DFT results

tetragonal MgBa₂S₂I₂ (I4/mmm) was studied in r²SCAN (remark: without LO-TO splitting), where its highest-frequency Γ mode without LO–TO splitting equals 340 cm⁻¹. Within r²SCAN, tetragonal Pd₅Ti₃ (P4/mmm) (under biaxial strain of +0.8% in the (110) plane) is found to have a volume of 15 Å3/atom.